Computed values

HfTl$_2$O$_3$ [Pnma] was studied in the study of doping limits (r²SCAN, against HSE06's band edges), where its Fermi-level limit for hole doping, measured upward from the top of the valence band equals 0.55 eV, its n-type doping limit below the conduction band minimum equals 0.35 eV and its lower of the n-type and p-type doping limits equals 0.35 eV. Within the study of doping limits (r²SCAN, against HSE06's band edges), mercuric sulfate [Pmn2$_1$] is found to have a Fermi-level limit for hole doping, measured upward from the top of the valence band of 0.85 eV and an n-type doping limit below the conduction band minimum of 0.39 eV. Sb2TeSe2 [Pnma] was studied in the study of doping limits (r²SCAN+rVV10, against HSE06's band edges), where its Fermi-level limit for hole doping, measured upward from the top of the valence band equals -0.04 eV. Hg$_{18}$GeS$_{20}$ [P$\bar{4}$2m] was studied in the study of doping limits (r²SCAN+rVV10, against HSE06's band edges), where its Fermi-level limit for hole doping, measured upward from the top of the valence band equals 0.53 eV and its n-type doping limit below the conduction band minimum equals -0.78 eV. Within the study of doping limits (r²SCAN+rVV10, against HSE06's band edges), AlLiGeSe$_4$ [I$\bar{4}$] is found to have a Fermi-level limit for hole doping, measured upward from the top of the valence band of 0.77 eV, an n-type doping limit below the conduction band minimum of 0.74 eV and a lower of the n-type and p-type doping limits of 0.74 eV. Within the study of doping limits (r²SCAN, against HSE06's band edges), orthorhombic beryllium silicon nitride [Pna2$_1$] is found to have a Fermi-level limit for hole doping, measured upward from the top of the valence band of 1.60 eV and an n-type doping limit below the conduction band minimum of 1.74 eV. Within the study of doping limits (r²SCAN, against HSE06's band edges), Cu$_2$SrK$_2$Ge$_2$Se$_6$ [C2] is found to have a Fermi-level limit for hole doping, measured upward from the top of the valence band of 0.78 eV, an n-type doping limit below the conduction band minimum of 1.06 eV and a lower of the n-type and p-type doping limits of 0.78 eV. Within the study of doping limits (r²SCAN+rVV10, against HSE06's band edges), AgYTe$_2$ [P$\bar{4}$2$_1$m] is found to have a Fermi-level limit for hole doping, measured upward from the top of the valence band of -0.11 eV, an n-type doping limit below the conduction band minimum of 0.57 eV and a lower of the n-type and p-type doping limits of -0.11 eV. SnCaTe$_2$ [P4/mmm] was studied in the study of doping limits (r²SCAN+rVV10, against HSE06's band edges), where its Fermi-level limit for hole doping, measured upward from the top of the valence band equals -0.85 eV and its n-type doping limit below the conduction band minimum equals 0.36 eV. HoNdSiO$_4$Te [Pbcm] was studied in the study of doping limits (r²SCAN, against HSE06's band edges), where its Fermi-level limit for hole doping, measured upward from the top of the valence band equals 0.16 eV and its n-type doping limit below the conduction band minimum equals 0.88 eV. LuCsO$_2$ [P6$_3$/mmc] was studied in the study of doping limits (r²SCAN, against HSE06's band edges), where its Fermi-level limit for hole doping, measured upward from the top of the valence band equals 0.33 eV and its n-type doping limit below the conduction band minimum equals 1.27 eV. Within the study of doping limits (r²SCAN, against HSE06's band edges), Zn2PI [I-42d] is found to have a Fermi-level limit for hole doping, measured upward from the top of the valence band of 0.53 eV, an n-type doping limit below the conduction band minimum of 0.92 eV and a lower of the n-type and p-type doping limits of 0.53 eV. ordered Sn$_{0.5}$Ge$_{0.5}$Te [R3m] was studied in the study of doping limits (r²SCAN, against HSE06's band edges), where its Fermi-level limit for hole doping, measured upward from the top of the valence band equals -0.45 eV and its n-type doping limit below the conduction band minimum equals 0.60 eV. Within the study of doping limits (r²SCAN+rVV10, against HSE06's band edges), WBSe3 [R3m] is found to have a Fermi-level limit for hole doping, measured upward from the top of the valence band of -2.22 eV and an n-type doping limit below the conduction band minimum of -0.56 eV. ZnBeSe2 [Pmn21] was studied in the study of doping limits (r²SCAN, against HSE06's band edges), where its Fermi-level limit for hole doping, measured upward from the top of the valence band equals -0.77 eV and its n-type doping limit below the conduction band minimum equals 0.97 eV. PtZn$_2$O$_4$ [P2$_1$/m] was studied in the study of doping limits (r²SCAN, against HSE06's band edges), where its Fermi-level limit for hole doping, measured upward from the top of the valence band equals 1.03 eV, its n-type doping limit below the conduction band minimum equals 1.31 eV and its lower of the n-type and p-type doping limits equals 1.03 eV. Within the study of doping limits (r²SCAN+rVV10, against HSE06's band edges), InTlSeS [R3m] is found to have a Fermi-level limit for hole doping, measured upward from the top of the valence band of -0.51 eV and an n-type doping limit below the conduction band minimum of -0.26 eV. Within the study of doping limits (r²SCAN, against HSE06's band edges), CuMg2ScO4 [P-3m1] is found to have a Fermi-level limit for hole doping, measured upward from the top of the valence band of 0.08 eV and an n-type doping limit below the conduction band minimum of 2.13 eV. Within the study of doping limits (r²SCAN, against HSE06's band edges), chalcopyrite-type BeSiP$_2$ is found to have a Fermi-level limit for hole doping, measured upward from the top of the valence band of 0.00 eV and an n-type doping limit below the conduction band minimum of -0.36 eV. ZnLa$_2$O$_4$ [P4$_2$/ncm] was studied in the study of doping limits (r²SCAN, against HSE06's band edges), where its Fermi-level limit for hole doping, measured upward from the top of the valence band equals -0.21 eV. Ga$_4$In$_2$O$_9$ [P6$_3$/mcm] was studied in the study of doping limits (r²SCAN, against HSE06's band edges), where its Fermi-level limit for hole doping, measured upward from the top of the valence band equals 1.37 eV and its n-type doping limit below the conduction band minimum equals -1.27 eV. Within the study of doping limits (r²SCAN+rVV10, against HSE06's band edges), ordered GaSe$_{0.25}$S$_{0.75}$ [R3m] is found to have a Fermi-level limit for hole doping, measured upward from the top of the valence band of -0.54 eV, an n-type doping limit below the conduction band minimum of -0.24 eV and a higher of the two doping limits, each measured into the gap from its band edge of -0.24 eV. CaSrTeSe [R3m] was studied in the study of doping limits (r²SCAN+rVV10, against HSE06's band edges), where its Fermi-level limit for hole doping, measured upward from the top of the valence band equals -0.56 eV, its n-type doping limit below the conduction band minimum equals -1.11 eV and its higher of the two doping limits, each measured into the gap from its band edge equals -0.56 eV. In$_2$BeMg$_5$Li$_2$Te$_{10}$ [P1] was studied in the study of doping limits (r²SCAN+rVV10, against HSE06's band edges), where its Fermi-level limit for hole doping, measured upward from the top of the valence band equals 1.01 eV, its n-type doping limit below the conduction band minimum equals 1.01 eV and its lower of the n-type and p-type doping limits equals 1.01 eV.